DFT results

When a defect pair of a N antisite on the B site and a B vacancy in h-BN (P6$_{3}$/mmc) (at the measured lattice, charge 0, spin 1/2, about Cs symmetry, nucleus: B with 3 N at 1.39 to 1.47 Å, 1.39 Å from the atom with the most spin) is calculated with DD-PBE0 on HSE06 geometries, the isotropic ¹¹B hyperfine coupling a is -9.74 MHz, the axial ¹¹B hyperfine coupling b (A∥ = a + 2b) is 3.75 MHz, the quadrupole coupling eQVzz/h of ¹¹B is 3.66 MHz and the net spin on the atom (in its Voronoi cell) is -0.004 electrons.

We ran PBEsol on HSE06 geometries on a defect pair of C-site B and F at an interstitial site in 4H-CSi (4H polytype, charge -1, spin 1/2, on the quasi-cubic site of C, about Cs symmetry, nucleus: B with 4 Si at 1.91 to 2.03 Å and 1 F at 2.14 Å, part of the defect and with the most spin) (remark: this charge is never the stable one) and found that its isotropic ¹¹B hyperfine coupling a is 27.4 MHz, its axial ¹¹B hyperfine coupling b (A∥ = a + 2b) is 26.0 MHz, its quadrupole coupling eQVzz/h of ¹¹B is 1.84 MHz and its net spin on the atom (in its Voronoi cell) is 0.369 electrons.